DFT results

cubic LaH₃ / r2SCAN / V/N 11 Å^3/atom
CsSbAsF₇ [P2₁] / r2SCAN+D3 / V/N 19 Å^3/atom
Ac2MnPtO6 [Fm-3m] / r2SCAN+U / V/N 13 Å^3/atom
I-Cu₂WS₄ [I-42m] / r2SCAN+rVV10 / V/N 21 Å^3/atom